Task: estimate the ωB97M-V//ωB97X-D3(BJ) result for gaseous SiCl(NCO) (name: chloro(isocyanato)silicon).
Answer: Si 3s share of the orbital emptied by vertical ionization 36 %, Si 3p share of the orbital emptied by vertical ionization 23 %, Cl 3p share of the orbital emptied by vertical ionization 19 %, N 2p share of the orbital emptied by vertical ionization 12 %, O 2p share of the orbital emptied by vertical ionization 6 % and root-mean-square radius of the orbital emptied by vertical ionization 1.9 Å

Task: estimate the r2SCAN+rVV10 result for AlMeCl2 adsorbed on bare α-Al2O3(0001) (molecular adsorbate, areal density 0.73 nm⁻²).
Answer: shortest bond from adsorbate Cl to surface Al 2.25 Å, shortest bond from adsorbate C to surface Al 2.14 Å, shortest bond from adsorbate Al to surface O 1.86 Å, largest change in Al-Cl bond length on adsorption 0.340 Å, largest change in Al-C bond length on adsorption 0.238 Å and largest change in C-H bond length on adsorption 0.026 Å

Q: What does r2SCAN-D4//ωB97X-D3(BJ) give for the gas-phase ion-pair formation e⁻ + SiPh(OMe)3 → Si(OMe)3⁺ + Ph⁻ + e⁻ (remark: not checked against measurements)?
A: The thermochemical threshold energy at 0 K is 9.57 eV.

Task: estimate the optB88-vdW//rev-vdW-DF2 result for the reaction (Cp)* → cyclo[CCHCHCHCH]* + H* on Al-terminated Al3Ta(110) (remark: the same calculation in rev-vdW-DF2 missed its lab check).
Answer: activation barrier from the adsorbed reactant 1.66 eV

Task: estimate the r²SCAN result for a Zn atom (bonded to 4 O; 3.26 Å from the defect) at an O vacancy holding two H (charge +2; as one H on metal and a hydroxyl; the missing O was bonded to 3 In and 1 Ga; nearest metals Ga at 1.9 Å, In at 2.3 Å, In at 2.4 Å, In at 2.6 Å and In at 3.5 Å) in a-InGaZnO4 (low density, 5.53 g/cc) (remark: not checked against measurements; a learned potential made the glass; includes a lasting rearrangement of the glass; without the cell's charged background, about 0.2 eV higher per unit of positive charge; with the core hole its sign may differ).
Answer: initial-state Zn 1s binding-energy shift (relative to its element's mean in the defect-free film) 0.16 eV and initial-state Zn 1s binding-energy shift (relative to the same atom without the defect) 0.21 eV

Q: What does HSE06 give for Cr_Si in 4H-SiC (ground-state structure at each charge state q) (remark: not checked against measurements)?
A: The change in formation energy at a hydrostatic volume change of -1.5% (charge -1, Fermi level at the valence band top) is 112 meV, the change in formation energy at a hydrostatic volume change of +1.5% (charge -1, Fermi level at the valence band top) is -110 meV, the change in formation energy at -2% biaxial strain in the (001) plane (charge -1, Fermi level at the valence band top) is 246 meV, the change in formation energy at +2% biaxial strain in the (001) plane (charge -1, Fermi level at the valence band top) is -453 meV, the change in formation energy at -1% strain under uniaxial stress along [100] in the most favourable orientation (charge -1, Fermi level at the valence band top) is -31 meV and the change in formation energy at +1% strain under uniaxial stress along [100] in the most favourable orientation (charge -1, Fermi level at the valence band top) is -140 meV.

Q: What does r2SCAN-D4//ωB97X-D3(BJ) give for the dissociative (e,2e) ionization of gas-phase Os(OH)4 to OH⁺ and neutral Os(OH)3 (remark: not checked against measurements; a ground state's spin is unsure)?
A: The thermochemical threshold energy at 0 K is 16.29 eV.

Task: estimate the r²SCAN result for V_Si in hafnon (HfSiO4) (defect charge of -4) (remark: such values missed their lab check).
Answer: initial-state O 1s binding-energy shift from the perfect crystal (mean over 4 atoms 1.8 Å from the defect's centre, the lower in value of 2 sorts there) -2.09 eV, initial-state O 1s binding-energy shift from the perfect crystal (mean over 2 atoms 1.8 Å from the defect's centre, the higher in value of 2 sorts there) -2.06 eV, initial-state O 1s binding-energy shift from the perfect crystal (mean over 2 atoms 3.5 Å from the defect's centre) -2.70 eV, initial-state O 1s binding-energy shift from the perfect crystal (mean over 2 atoms 4.1 Å from the defect's centre) -0.90 eV and initial-state O 1s binding-energy shift from the perfect crystal (one atom 4.3 Å from the defect's centre) -1.01 eV

Task: estimate the HSE06 on r2SCAN geometries result for an O atom (bonded to 2 Ga and 1 Zn at 1.85 to 1.92 Å) in In-Ga-Zn oxide (amorphous, 1:1:4 metal atomic ratio) (no defects, quench #1) (remark: such values missed their lab check; a learned potential made the glass).
Answer: quadrupole coupling C_Q of ¹⁷O 5.76 MHz

Q: What does r2SCAN with spin–orbit coupling + a Boltzmann size-effect model give for SnCu3 [P63/mmc] (Fuchs–Sondheimer p = 0, no grain-boundary scattering, averaged over orientations) (remark: not checked against measurements; its bulk resistivity comes from a calculation that missed its lab check)?
A: The thin-film resistivity at 295 K (5 nm thick) is 16.6 μΩ cm, the thin-film resistivity at 295 K (10 nm thick) is 12.1 μΩ cm, the thin-film resistivity at 295 K (20 nm thick) is 9.71 μΩ cm and the thin-film resistivity at 295 K (50 nm thick) is 8.22 μΩ cm.

Task: estimate the r²SCAN result for the Ge_Ga-H_i complex in wurtzite GaN [P63mc] (Cs-symmetric defect, net charge 0).
Answer: bond length H-Ge (at the defect) 1.659 Å and net spin moment 0 μB

Task: estimate the harmonic transition-state theory on r2SCAN+rVV10//rev-vdW-DF2 result for Co(tmeda)Cl2* + AlI3* → Co(tmeda)Cl* + AlClI3* on the Al/Co-terminated CoAl(110) surface (tmeda: tetramethylethylenediamine) (remark: the same calculation in rev-vdW-DF2 missed its lab check on barriers; the energy of spin polarization is rev-vdW-DF2's; an adsorbate has partly split; may be too high, as its change with spin is borrowed; only an estimate, as no saddle converged; the slab's lower magnetic state isn't used; further bonds break past the saddle).
Answer: log10 of the forward rate constant in s⁻¹ (200 °C, per site at unit coverages) 10.2, log10 of the forward rate constant in s⁻¹ (300 °C, per site at unit coverages) 10.7 and log10 of the forward rate constant in s⁻¹ (400 °C, per site at unit coverages) 11.0

Q: What does r2SCAN + a Boltzmann size-effect model give for RhSi [Pnma] ((011) top surface, current along [100], single crystal with fully diffuse surfaces) (remark: not checked against measurements; its bulk resistivity comes from a calculation that missed its lab check)?
A: The thin-film resistivity at 295 K (5 nm thick) is 441 μΩ cm, the thin-film resistivity at 295 K (10 nm thick) is 342 μΩ cm and the thin-film resistivity at 295 K (20 nm thick) is 291 μΩ cm.

Q: What does optB88-vdW//rev-vdW-DF2 give for the reaction Cu(hfac)(cod)* → Cu(cod)* + hfac* on Cu(111) (cod: 1,5-cyclooctadiene, hfac: hexafluoroacetylacetonate) (remark: the same calculation in rev-vdW-DF2 missed its lab check; no saddle was found on the path)?
A: The energy of the proposed path's top above the adsorbed reactant is 0.18 eV and the energy of the proposed path's top relative to the gas-phase reactant is -1.17 eV.

Q: What does LAK on r2SCAN geometries give for an O atom (bonded to 1 In, 1 Ga and 1 Zn; 3.19 Å from the defect) at an O vacancy (charge 0; the missing O was bonded to 1 In and 2 Ga; nearest metals Ga at 1.5 Å, Ga at 1.6 Å, In at 2.7 Å, Zn at 3.3 Å and In at 3.5 Å) in amorphous In-Ga-Zn oxide (In:Ga:Zn = 1:3:2) (remark: such values missed their lab check; a learned potential made the glass)?
A: The quadrupole coupling C_Q of ¹⁷O is 5.07 MHz.

Task: estimate the CCSD(T)//ωB97X-D3(BJ) result for dissociative ionization of gaseous GaS by electron impact to form Ga⁺ + S + 2 e⁻ (remark: not checked against measurements).
Answer: thermochemical threshold energy at 0 K 9.49 eV

Task: estimate the harmonic transition-state theory on optB88-vdW//rev-vdW-DF2 result for the reaction Al(C2H5)2I* → Al(C2H5)I* + C2H5* on Al/Sc-terminated Al3Sc(111) (remark: the same calculation in rev-vdW-DF2 missed its lab check on barriers).
Answer: log10 of the backward rate constant in s⁻¹ (300 °C, per site at unit coverages) 7.7 and log10 of the reaction probability per collision from the gas (300 °C) 0.0

Q: What does RPBE on r2SCAN+rVV10 geometries give for Li adatom on free-standing 1L 1H-MoS2 with one V_Mo point defect (remark: not checked against measurements; a trap on the path costs more to leave; leaving the opening costs more)?
A: The barrier to pass through the sheet from where it lands is 0.00 eV.

Q: What does r²SCAN give for a Zn atom (bonded to 4 O; 2.47 Å from the defect) at interstitial H (charge -1; as a hydroxyl; nearest metals Ga at 2.3 Å, Zn at 2.5 Å, Zn at 2.5 Å, Zn at 2.5 Å and Ga at 2.6 Å) in In-Ga-Zn oxide (amorphous, 4:2:3 metal atomic ratio) (remark: such values missed their lab check; a learned potential made the glass; it may ionize in a larger cell; metals trap two of the electrons, and in HSE06 such forms are almost never as stable as charge +1)?
A: The quadrupole coupling C_Q of ⁶⁷Zn is -16.1 MHz and the field-gradient asymmetry η is 0.38.

Q: What does HSE06 on r2SCAN+rVV10 geometries give for magnesium and zirconium co-doped zinc blende GaN, 4.17 at.% Mg and 4.17 at.% Zr on the cation sublattice (unstressed, disorder represented by a single Ga44Mg2Zr2N48 quasirandom cell) (remark: not checked against measurements)?
A: The energy relative to the wurtzite phase is 34.1 meV per formula unit.

Q: What does LAK give for Cd3In [Pm-3m] (r2SCAN structure) (remark: the lattice has imaginary phonons at 295 K in one or more functionals)?
A: The product ρλ of resistivity and mean free path (constant mean free path) is 8.44 ×10⁻¹⁶ Ω m².

Task: estimate the transition-state theory on rev-vdW-DF2//r2SCAN+rVV10 result for tetrakis(dimethylamido)hafnium adsorbed on a full inhibitor layer of bis(dimethylamino)dimethylsilane (bound by SiMe2(NMe2)2 + H* → SiC4H12N* + C2H7N; 1.4 per nm²) on Cu2O(100) with 5.6 bridging OH per nm² (a model of copper's native oxide) (1.43 nm² cell) (remark: not checked against measurements; with estimated vibrations).
Answer: Arrhenius activation energy of molecular desorption (250 °C) 0.63 eV, log10 of the rate constant of molecular desorption in s⁻¹ (150 °C) 11.6 and log10 of the rate constant of molecular desorption in s⁻¹ (250 °C) 13.0

Task: estimate the r²SCAN result for interstitial Cu in monoclinic HfO2 [P21/c].
Answer: distance from the Cu atom to its nearest neighbour, O (charge +3) 1.83 Å and distance from the Cu atom to its nearest neighbour, O (charge -1) 1.95 Å

Task: estimate the scalar-relativistic CCSD(T) result for a neutral Co atom interacting with a neutral Cs atom in vacuum (lowest electronic state found, classical scattering, repulsive part of the potential, vs. center-of-mass energy) (remark: not checked against measurements; less sure, as one determinant describes the pair poorly).
Answer: momentum-transfer cross section (at 100 eV) 4.26 Å², momentum-transfer cross section (at 300 eV) 2.76 Å², momentum-transfer cross section (at 1000 eV) 1.55 Å² and momentum-transfer cross section (at 3000 eV) 0.816 Å²